Calculated properties

| compound | symmetry | method | surface energy γ [J m-2] |
|---|---|---|---|
| ScZnGa2(111) surface | P4/mmm, No. 123 | LDA | 1.56 |
| LiGeSbTe3(1-10) surface | P1, No. 1 | r²SCAN | 0.25 |